optPBE-vdW run on Ni8Al (space group I4/mmm) finished: density of electronic states g(E) within roughly 0.2 eV on either side of the Fermi level = 1.297 states/eV per atom, electron spin polarization in an energy window around EF = -52.66 %, max. atomic spin moment ms = 0.380 Bohr magnetons
r2SCAN+D3(BJ) run on Sb3Se4 (space group R-3m), neutral Se vacancy (3-fold site), 49-atom supercell, Se-rich conditions finished: defect formation energy = 1.0 eV
HSE06 run on PtBi2Se (space group R-3m) (remark: doubtful: it includes the strain energy of another functional's geometry) finished: formation energy from the elements = -0.2 eV/atom
HSE06 run on SrAuP (space group Cmc2_1), (1 0 0) slab, 12.0 Å thick finished: electron affinity (EA) = 3.5 eV
r2SCAN run on W3CoNiAl3 (space group P-62c) finished: formation energy from the elements = 0.1 eV/atom
PBEsol run on PbGeN6Br2 (space group Pm) (remark: doubtful: the cell and its end members may not have kept one structure) finished: enthalpy of mixing ΔH_mix from the P21/m end members PbN3Br and GeN3Br = 13.51 meV per atom
r2SCAN run on La3CuSiSe7 (space group P6_3), substitutional Bi on the Se site (site 2 of 3), 1/14 substitution finished: calculated widest DOS gap near the Fermi level EF = 1.182 eV, calculated gap between the highest occupied and lowest unoccupied levels = 0.000 eV
WC run on TaPd (space group P4/mmm) finished: mean atomic volume = 16 Å³ per atom